Simulation summary

r²SCAN on HSE06 geometries run on α-quartz silica, Al_Si-Ga_Si, charge -1, spin 1/2, about C1 symmetry, nucleus: Si with 4 O at 1.58 to 1.63 Å, 3.67 Å from the atom with the most spin (remark: the isotropic part lacks core polarization) finished: isotropic ²⁹Si hyperfine coupling a = 1.62 MHz, axial ²⁹Si hyperfine coupling b (A∥ = a + 2b) = -0.28 MHz
DFT-HSE06 run on 4H-silicon carbide (space group P63mc), S_C-V_Si, 4H polytype, charge +1, spin 3/2, on the hexagonal site of Si and the quasi-cubic site of C, about Cs symmetry, nucleus: Si with 4 C at 1.84 to 1.89 Å, 1.84 Å from the atom with the most spin (remark: a state with opposed spins is lower; the ground state is unsure; the isotropic part lacks core polarization) finished: isotropic ²⁹Si hyperfine coupling a = 11.2 MHz, axial ²⁹Si hyperfine coupling b (A∥ = a + 2b) = 0.26 MHz